Calculated properties

[Ni(C₇H₅O₂)(H₂O)₅]+ in aqueous media (octahedral, triplet, ligand bound by 1 carboxyl O; ligand, in any protonation state: benzoate) was studied in B3LYP-D4/C-PCM with no outer waters, where its length of the O–H bond to the most positive H atom equals 0.971 angstrom, its zero-point energy equals 598.7 kJ/mol and its number of atoms coordinated to Ni equals 6. Within HSE06 on r2SCAN geometries, an O atom (bonded to 1 In, 1 Ga and 1 Zn; 2.71 Å from the defect) at an O vacancy holding one H (charge +1; as H on metal; the missing O was bonded to 2 In, 1 Ga and 1 Zn; nearest metals Ga at 1.8 Å, Zn at 2.0 Å, In at 2.5 Å, In at 3.1 Å and In at 3.7 Å) in underdense amorphous InGaZnO₄ of density 5.24 g/cm³ (remark: such values missed their lab check; a learned potential made the glass) is found to have an oxygen-17 quadrupolar coupling C_Q of 5.44 MHz. the cleavage of the Ga–As bond by aqueous OH⁻ in the Ga(OH)₂(H₂O)-AsH₂ cluster model of GaAs (microsolvated by 3 additional H2O, c(etchant) = 1 mol/L, bond hydrolysis) was studied in LC-ωPBE-D3(BJ)/SMD//B3LYP-D4 (remark: this method missed its lab check; includes the metal's uptake of water; the metal may hold too few waters), where its Gibbs free energy of the reactant complex relative to the separated reactants at 25 °C equals -41.9 kJ/mol, its free energy of TS1 (forming Ga-O, breaking Ga-As) relative to isolated reactants at 25 °C equals 43.4 kJ/mol, its Gibbs energy of the intermediate relative to the separated reactants (with the bond broken and no new group other than water on the metal, 25 °C) equals 27.6 kJ/mol, its free energy of the hydrogen-transfer transition state TS2 with respect to the isolated reactants at 25 °C equals 26.6 kJ/mol and its ΔGPC relative to isolated reactants (T = 25 °C) equals -47.9 kJ/mol. Within PBE0-D3(BJ)//ωB97X-D3(BJ), the pre-reaction complex of the gas-phase ligand exchange MoOF₄ + SiH(CH₃)₃ → MoH(O)F₃ + SiF(CH₃)₃ (S = 0) (remark: not checked against measurements) is found to have an enthalpy change from the free reactants at 298 K of -31.4 kJ/mol. Within PBEsol ΔSCF on r2SCAN+rVV10 geometries, a surface Si atom (bonded to H and 2 Si, and to C of the adsorbate; 0.1 Å above the adsorbate-free surface's top heavy atom) beside reacted CO2 (inserted into a surface Si-Si bond) on Si(100)-(2×1), with one H on each dimer atom (coverage 0.85 per nm²) (remark: other products may be lower) is found to have a binding energy Eb of the silicon 2p3/2 level with respect to the vacuum level of the surface without adsorbates (calibrated to one measured line) of 104.43 eV and a Si 2p3/2 core-level shift with respect to the substrate line of 0.44 eV. Within r2SCAN-D4//ωB97X-D3(BJ), the gas-phase dissociative electron attachment e⁻ + Sn(hmds) → Sn + hmds⁻ (hmds: bis(trimethylsilyl)amido) (remark: not checked against measurements; an atom's spin-orbit lowering may be too small) is found to have a 0 K thermochemical limit for the reaction of 0.66 eV. Within ωB97M-V/SMD//B3LYP-D4, the cleavage of the Y–O bond by aqueous OH⁻ in the YCl₂(H₂O)-OY(OH)₂(H₂O) cluster model of Y₂O₃ (microsolvated by 3 additional H2O, c(etchant) = 1 mol/L, bond hydrolysis) (remark: this method missed its lab check; rough, as its top isn't a saddle; the metal has fewer neighbors than in many solids, so may react far more easily than its film; the metal may hold too few waters; ωB97M-V's barriers on metals are below measured ones; forms with a further bridge, which can be much lower, were left out) is found to have a gas-phase electronic contribution to the activation free energy at 25 °C of 44.3 kJ/mol, an implicit-solvent correction to the activation free energy at 25 °C of 7.1 kJ/mol, a ΔZPE‡ at 25 °C of 3.2 kJ/mol, a ΔH_therm contribution to ΔG‡(25 °C) of -2.2 kJ/mol and a −TΔ‡S (25 °C) of 4.2 kJ/mol. gaseous VBr2⁺ (triplet, cation of: vanadium dibromide) was studied in B2GP-PLYP-D3(BJ)//ωB97X-D3(BJ) (remark: the singlet is spin-contaminated, so the true gap is probably about twice this), where its electronic energy of the singlet state with respect to the triplet state equals 0.40 eV.